Computed values

ωB97M-V//r²SCAN+rVV10 run on amorphous SiO2 with 4.1 OH per nm², carrying the product of O-H* + Mo(cht)(CO)3 → O-Mo(CO)3(cht·H)*, reaction Mo(CO)3(cht·H)* + H2 → MoH(CO)3(cht·H)* + H* (with that H on an atom that held the fragment), 1.45 nm² cell (remark: not checked against measurements; a lower path may exist; one patch of a glass that a learned potential made; the reference surface relaxed to a lower form; the slab has a lower form) finished: transition-state energy referenced to the reactants at infinite separation = 1.35 eV